When P21/c ZrO₂ with 6.25% of the cations replaced by Mg and 12.5% by Ta (fully relaxed, single Zr₂₆Ta₄Mg₂O₆₄ SQS) is calculated with r2SCAN, the mean strain-clamped static permittivity, electronic plus ionic is 20.7, the smallest principal component of the clamped static dielectric tensor is 17.0, the intermediate principal static κ at fixed strain is 21.5 and the largest principal static ε_r at constant strain is 23.5.
When perovskite SrZrO3 with 1 N for O and 1 F for O in 8 formula units (lowest arrangement found, stress-free, space group P1, pseudocubic axes a ≤ b ≤ c, single domain at 0 K and fixed strain) is calculated with LDA (remark: the same calculation in r2SCAN+rVV10 missed its lab check; the cell is polar, so this may be a frozen ferroelectric's response), the average static dielectric constant is 31.2, the static dielectric constant ε_0 in the a direction is 32.7, the zero-frequency dielectric constant for E ∥ b is 30.0 and the static permittivity ε_c is 31.0.
When anatase TiO2 with 1 W for Ti and 2 N for O in 16 formula units (lowest arrangement found, stress-free, space group Pm, the ideal anatase cell's axes a ≤ b, single domain at 0 K and fixed strain) is calculated with LDA (remark: the same calculation in r2SCAN+rVV10 missed its lab check), the average static dielectric constant is 45.2, the static dielectric constant ε_0 in the a direction is 50.9, the zero-frequency dielectric constant for E ∥ b is 57.1 and the static permittivity ε_c is 27.4.
When rutile-type TiO₂ with 1 B on the Ti sublattice and 1 F on the O sublattice per 16-formula-unit cell (energetically most favorable arrangement found, no external stress, P1 space group, axes of the rutile parent cell with a ≤ b, single-domain fixed-cell response at 0 K) is calculated with r2SCAN+rVV10 with PBEsol's Born charges and ε∞ (remark: this method missed its lab check; the rutile cell can't hold a distortion that may lower it; the cell is polar, so this may be a frozen ferroelectric's response; undoped rutile TiO2 comes out much too soft), the average static dielectric constant is 130, the static dielectric constant ε_0 in the a direction is 109, the zero-frequency dielectric constant for E ∥ b is 114 and the static permittivity ε_c is 166.
When (Sc, Mo)-codoped t-Hf₀.₅Zr₀.₅O₂ (P42/nmc) with dopants on 12.5% and 6.25% of cation sites, respectively (fully relaxed, single Hf₁₃Zr₁₃Sc₄Mo₂O₆₄ SQS) is calculated with r2SCAN+rVV10 (remark: this method missed its lab check), the mean strain-clamped static permittivity, electronic plus ionic is 41.6, the smallest principal component of the clamped static dielectric tensor is 23.1, the intermediate principal static κ at fixed strain is 43.4 and the largest principal static ε_r at constant strain is 58.2.
When the polar Pca2₁ phase of Hf₀.₅Zr₀.₅O₂ with 6.25 cat.% Al and 6.25 cat.% Ta ((001) film, biaxial strain ε = 0%, one quasi-random cation arrangement in a Hf₁₄Zr₁₄Al₂Ta₂O₆₄ cell) is calculated with PBEsol (remark: not checked against measurements), the mean strain-clamped static permittivity, electronic plus ionic is 24.7, the static relative permittivity ε_r along the film normal at constant strain is 26.1, the average high-frequency dielectric constant ε_∞ is 5.30, the ε_11^S (static, a = long axis) is 20.8, the static relative permittivity ε_r along the b axis at constant strain is 27.2 and the low-frequency dielectric constant along [001], the polar axis, at constant strain is 26.1.
When a (110)-oriented SrTiO₃/CaTiO₃ perovskite superlattice (1 and 3 cation planes in turn, stress-free, space group Pcc2, pseudocubic axes a ≤ b, single domain at 0 K and fixed strain) is calculated with PBEsol (remark: the same calculation in r2SCAN+rVV10 missed its lab check; the cell is polar, so this may be a frozen ferroelectric's response; omits the quantum motion that keeps real SrTiO3 non-polar), the average static dielectric constant is 142, the static dielectric constant perpendicular to the layers is 188, the static dielectric constant ε_0 in the a direction is 190, the zero-frequency dielectric constant for E ∥ b is 190 and the static permittivity ε_c is 44.5.
We ran r2SCAN on polar o-Hf₀.₅Zr₀.₅O₂ with 12.5% of the cations replaced by Ti ((111) film, biaxial strain ε = -2%, one quasi-random cation arrangement in a Hf₁₄Zr₁₄Ti₄O₆₄ cell) (remark: not checked against measurements) and found that its mean strain-clamped static permittivity, electronic plus ionic is 26.2, its static relative permittivity ε_r along the film normal at constant strain is 27.8, its average high-frequency dielectric constant ε_∞ is 5.14, its ε_11^S (static, a = long axis) is 22.4, its static relative permittivity ε_r along the b axis at constant strain is 27.8 and its low-frequency dielectric constant along [001], the polar axis, at constant strain is 28.5.